formula & symmetry & system & functional & result & experimental value \\
\hline
B5 Mo1 Os4 & P-6m2 & - & r²SCAN & E_f -0.24 eV atom⁻¹ & - \\
Os5 Sc1 Zr4 & C2/m & (510) surface & r²SCAN & E_vac − EF 4.34 eV & - \\
BiO2 & C2/c & - & r²SCAN & magnetic moment 0.00 μB/atom & - \\
C7 Mo1 Sc5 Tc1 & Amm2 & - & r²SCAN with the coupling to phonons & r2SCAN Sommerfeld coefficient 10.77 mJ/(mol K²) & - \\
HgZnBe2Te4 & P-4m2 & - & r²SCAN+rVV10 & density ρ 6.18 g/cc; formation energy with respect to competing phases 37 meV/atom; atomization energy per atom 2.88 eV atom⁻¹ & - \\
I4 Mg1 Sr1 & Pnma & - & r²SCAN+rVV10 & density ρ 3.91 g/cc; atomization energy per atom 3.08 eV atom⁻¹ & - \\
Lu1 Mg1 Zn2 & Fm-3m & - & r²SCAN & volume 18.6 Å3/atom & - \\
C2 Mg1 Ta1 & R-3m & - & r²SCAN & bulk modulus B0 189 GPa & - \\
W4IrC3 & P-6m2 & - & r²SCAN & bulk modulus B0 380 GPa & - \\
C1 La2 N10 Si6 Th1 & Cmm2 & - & r²SCAN & magnetic moment 0.00 μB/atom & - \\
Bi8 Co5 Cu1 Ir4 Sn2 Zr10 & P-4 & - & r²SCAN & density ρ 10.51 g/cc; formation energy with respect to competing phases 9 meV/atom; atomization energy per atom 5.16 eV atom⁻¹ & - \\
InSiPSe & R3m & - & r²SCAN+rVV10 & magnetic moment 0.00 μB/atom & - \\
Nb6 O14 Ti1 V4 & C2/c & - & r²SCAN+U & E_f -2.52 eV atom⁻¹ & - \\
Sc2S3 & Fddd & - & HSE & E_f -2.15 eV atom⁻¹ & formation enthalpy = -1171.5 kJ/mol, or -2.4284 eV/atom (298 K) \\
SrZn2As2 & P-3m1 & temperature: 600, bands: hse06, carriers: electrons, doping: 19 & strained cells' levels (r²SCAN, without spin-orbit coupling) & electron deformation potential 6.0 eV & - \\
Ge1 S1 Se1 & Pmmn & - & HSE06 with spin-orbit coupling & minimum direct gap minus fundamental gap from HSE06 with spin-orbit coupling 0.31 eV; SOC-induced band gap narrowing (HSE06) 0.00 eV & - \\